Simulation summary

crystal; space group; case; functional; result
SnAsSe3; P63mc; sheet, 1 layer; MS-PBEl; electronic density of states near the Fermi level (within about 0.2 eV) 0.507 states/eV per atom
TiCoSi; #189; silver-on-silicon substitution (next to 3 Co and 6 Ti), 1/9 substitution; PBEsol; ΔE_sub 3.7 eV